Simulation summary

## RaMgSbH [P3m1]
PET-MAD-S 1.6 (machine-learned potential) results
bulk modulus B<sub>0</sub>: 34 GPa